According to PET-OMAD-S (machine-learned potential), PdAg (P-6m2, no. 187) (remark: without LO-TO splitting) has a highest-frequency Γ mode without LO–TO splitting of 204 cm^-1. At the r2SCAN meta-GGA level, Ga2At3 (I4_1/amd, no. 141) (+1.5% biaxial strain in the (110) plane) shows an atomic volume of 38.5 Å³/atom. At the PBEsol+D3(BJ) level, SrLa2Au (P4mm, no. 99) (remark: doubtful) shows an average Fermi velocity of 2.685 10⁵ m/s. At the r2SCAN meta-GGA level, FePd2Pt (P4/mmm, no. 123) shows a density of states within about 0.4 eV of the Fermi energy of 0.716 states/eV per atom, a spin polarisation in the vicinity of the Fermi level of -39.92 %, a highest Γ-point phonon frequency of the simulation cell of 249.0 cm^-1, a max. atomic spin moment ms of 3.575 μ_B and an energy of mixing ΔE_mix (reference states: FePt3 and FePd3, both in space group Pm-3m) of -11.33 meV atom⁻¹. According to r2SCAN+D3(BJ), ordered Hg0.6Zn0.4Te (I-4m2, no. 119) has an electron band mass of 0.03 m_0. At the GGA-PBEsol level, Fe2Ga (I4/mcm, no. 140) shows a lowest optical phonon frequency at Γ (imaginary shown as negative) of 50.28 cm^-1. At the vdW-DF2 level, NiAs-type barium oxide (P6_3/mmc, no. 194) (+2% biaxial strain in the (10-10) plane) shows a lowest optical phonon frequency at Γ (imaginary shown as negative) of 67.89 cm^-1. At the GW (G₀W₀@HSE06) level, In5GaAs6 (P31m, no. 157) shows a computed bandgap of 0.58 eV.